Simulation summary

formula, space group, system, functional, remark, result, measured
orthorhombic YInO₃ (yttrium indate), Pna2₁, on the lattice of BiInO3, PBEsol, -, total (electronic + ionic) dielectric constant 22.0, "unstrained YInO3 (hexagonal, P63cm): static permittivity = 10 (298 K, impedance analysis)"
monoclinic YSn, P2₁/m, -, r²SCAN+D3(BJ), -, "near-Fermi-level density of states (DOS, window half-width ≈ 0.4 eV) 0.508 states/eV per atom", -
Li2TaNbO4, P-6m2, 1 + 1 superlattice, LDA, -, average volume per atom 9.2 Å³/atom, -
rhombohedral InAu₂Sb, R3̄m, -, HSEsol, without LO-TO splitting, ω_max(Γ) 125 cm⁻¹, -
orthorhombic Zr₃WSi₂, Fmm2, -, HSE12s, -, average volume per atom 17.6 Å³/atom, -
hexagonal Sr₂Ag₃AuAl₆, P6̄m2, -, PBEsol, -, bulk elastic modulus 80 GPa, -
tetragonal NbSiAs, P4/nmm, -, LDA, -, "near-Fermi-level density of states (DOS, window half-width ≈ 0.2 eV) 0.194 states/eV per atom", -
rhombohedral Cd₃HgS₂Te₂, R3m, -, Stillinger-Weber (force field), -, bulk elastic modulus 48 GPa, -
rhombohedral Sn₂AsSe, R3̄m, -, SCAN+rVV10, -, formation energy -0.15 eV per atom, -
hexagonal FrCdCl₃, P6₃/mmc, -, r²SCAN+SOC, -, electron effective mass 0.40 m_0, -
tetragonal Hf₂Si (dihafnium silicide), I4/mcm, +1% uniaxial strain along [110], r2SCAN, -, unit-cell parameter a 6.584 Å; unit-cell edge length c 5.159 Å; ρ_calc 11.44 g/cc; mean nearest-neighbour (NN) spacing 2.727 Å; minimum first-shell coordination distance d_min of Si 2.580 Å; longest Si bond length in the first coordination shell 2.808 Å, "unstrained Hf2Si (C16, I4/mcm): density = 11.7 g/cm³ (X-ray density); unstrained Hf2Si (tetragonal, I4/mcm): a = 6.48, c = 5.21 Å"
tetragonal IrIn₆, P4/mmm, -, HISS, -, average volume per atom 23.7 Å³/atom, -
Zr3MnO, Pm-3m, -, revTPSS, -, "near-Fermi-level density of states (DOS, window half-width ≈ 0.2 eV) 0.820 states/eV per atom; spin polarization around the Fermi energy -21.85 %; largest on-site spin moment 3.462 μB", -
tetragonal LaIrGa₃, I4mm, -, PBEsol, -, electron-phonon resistivity at 300 K 33.7 μΩ·cm, -
CSe2, Cmce, at 6 GPa, r2SCAN, -, calculated energy band gap 1.20 eV, -
monoclinic KAlTe₂, C2, -, WC, -, calculated energy band gap 2.20 eV, -
rhombohedral TiTa₄, R3̄m, "-3.6% biaxial strain in the (0001) plane, other dimensions held", PBEsol+DMFT, -, maximum dynamically screened moment of a d shell in the paramagnetic state 0.238 μB; maximum short-time (τ = 0) d-shell moment 1.616 μB; mass enhancement m*/m 1.064, -
Hf3TaO, Pm-3m, "+4.5% uniaxial strain along [110], other dimensions held", PBEsol, -, calculated energy band gap 0.00 eV, -
tetragonal ScTiPd₄Al₂, P4/mmm, -, HSE06, -, formation energy -1.01 eV per atom, -
hexagonal Ti₂CAs, P6₃/mmc, -, SevenNet-0 (machine-learned potential), -, bulk elastic modulus 160 GPa, -
rhombohedral AuGaS₂, R3̄m, on the lattice of AuAlS2, r²SCAN+rVV10, -, calculated energy band gap 0.84 eV, -
rhombohedral MgVI₄, R3̄m, "+3.6% uniaxial strain along [11-20], other dimensions held", rVV10, -, magnetic moment per atom 0.50 μ_B/atom, -
cubic Cs₂ZnGeCl₆, Fm3̄m, -, HSE06, -, average volume per atom 27.7 Å³/atom, -
tetragonal Hf₄CuGa, I422, on the lattice of Ta4CuGa, MACE-MPA-0 (machine-learned potential), without LO-TO splitting, ω_max(Γ) 282 cm⁻¹, -